DFT results

splitting of surface-bound Si2H6 into 2 surface-bound SiH3 fragments on the (110) face of molybdenum already carrying 4.5 N(CH3)2 per square nanometer, supercell area of 1.12 nm² by harmonic transition-state theory on RPBE//rev-vdW-DF2 (remark: it may split as it lands; only an estimate, as no saddle converged; the reactant is unbound in this method, so this means little) -> log10 of the forward rate constant in s⁻¹ (200 °C) -10.1, log10 of the forward rate constant in s⁻¹ (300 °C) -6.7, log10 of the forward rate constant in s⁻¹ (400 °C) -4.3
CH2C(C)CH* → CH2CC* + CH* on Ru(0001) by harmonic transition-state theory on rev-vdW-DF2 (remark: this method missed its lab check on barriers) -> log10 of the forward rate constant in s⁻¹ (200 °C) 5.6, log10 of the forward rate constant in s⁻¹ (300 °C) 7.0, log10 of the forward rate constant in s⁻¹ (400 °C) 8.0, log10 of the backward rate constant in s⁻¹ (300 °C, per site at unit coverages) 1.3